Simulation summary

We ran HSE06 on r²SCAN+rVV10 geometries on an antipolar Pbca HfO2 (100) slab in vacuum (6 cation layers) (indexed on a 10.0 × 5.2 × 5.0 Å cell, with 2 H2O taken up on each face per 26 Å² cell) (remark: not checked against measurements; sensitive to the arrangement of H) and found that its abs(E_vac(top face) − E_vac(bottom face)) is 0.00 eV and its ΔIP vs. bare film (bulk VBM reference, mean of both surfaces) is -0.56 eV.
We ran LDA on r²SCAN+rVV10 geometries on a freestanding (110)-oriented monoclinic ZrO2 (P21/c) thin film with a thickness of 8 cation layers (with 5 H2O taken up on each face per 39 Å² cell) (remark: not checked against measurements; some molecules are loosely bound and turn easily; sensitive to the arrangement of H) and found that its abs(E_vac(top face) − E_vac(bottom face)) is 0.00 eV.
When a free-standing (0001) film of 8 cation layers cut from α (corundum, R-3c) Al2O3 (indexed on a 4.8 × 4.8 × 13.0 Å cell, with 1 H2O taken up on each face per 20 Å² cell) is calculated with r²SCAN+rVV10 (remark: not checked against measurements; sensitive to the arrangement of H), the abs(E_vac(top face) − E_vac(bottom face)) is 0.01 eV and the ΔIP vs. bare film (bulk VBM reference, mean of both surfaces) is 1.04 eV.
When a freestanding corundum-type Ga2O3 (α phase, R-3c) nanosheet with (11-20) faces and a thickness of 6 cation layers (indexed on a 5.0 × 5.0 × 13.4 Å cell, with 2 H2O taken up on each face per 39 Å² cell) is calculated with r²SCAN+rVV10 (remark: not checked against measurements; sensitive to the arrangement of H), the abs(E_vac(top face) − E_vac(bottom face)) is 0.00 eV and the ΔIP vs. bare film (bulk VBM reference, mean of both surfaces) is -1.77 eV.
When a t-Hf0.5Zr0.5O2 (001) slab in vacuum (P42/nmc, 6 cation layers) (indexed on a 3.6 × 3.6 × 5.2 Å cell, Hf and Zr in alternate planes, with 4 H2O taken up on each face per 26 Å² cell) is calculated with LDA on r²SCAN+rVV10 geometries (remark: not checked against measurements; the film left that phase as it relaxed, and what it became depends on the search; some molecules are loosely bound and turn easily; sensitive to the arrangement of H), the abs(E_vac(top face) − E_vac(bottom face)) is 0.00 eV.
We ran PBEsol on r²SCAN+rVV10 geometries on a self-supporting (112)-cut sheet of tetragonal anatase (I41/amd) TiO2 made up of 6 layers of cations (with 1 × (O replaced by NH) on each face per 29 Å² cell) (remark: not checked against measurements; sensitive to the arrangement of H) and found that its abs(E_vac(top face) − E_vac(bottom face)) is 0.01 eV.
When a free-standing wurtzite (P6_3mc) AlN(11-20) slab with 10 cation layers (with 1 HCl taken up on each face per 27 Å² cell) is calculated with PBEsol on r²SCAN+rVV10 geometries (remark: not checked against measurements; sensitive to the arrangement of H), the abs(E_vac(top face) − E_vac(bottom face)) is 0.00 eV.
When a free-standing (110) film of 10 cation layers cut from rock salt (Fm-3m) MgO (2×2 cell, with 2 HCl taken up on each face per 50 Å² cell) is calculated with LDA on r²SCAN+rVV10 geometries (remark: not checked against measurements; sensitive to the arrangement of H), the abs(E_vac(top face) − E_vac(bottom face)) is 0.00 eV.
When a free-standing wurtzite (P6_3mc) ZnO(11-20) slab with 10 cation layers (with 1 HF taken up on each face per 29 Å² cell) is calculated with LDA on r²SCAN+rVV10 geometries (remark: not checked against measurements; sensitive to the arrangement of H), the abs(E_vac(top face) − E_vac(bottom face)) is 0.01 eV.
We ran r²SCAN on r²SCAN+rVV10 geometries on a freestanding rutile-type SnO2 (P42/mnm) nanosheet with (101) faces and a thickness of 6 cation layers (with 1 HF taken up on each face per 27 Å² cell) (remark: not checked against measurements; sensitive to the arrangement of H) and found that its abs(E_vac(top face) − E_vac(bottom face)) is 0.00 eV.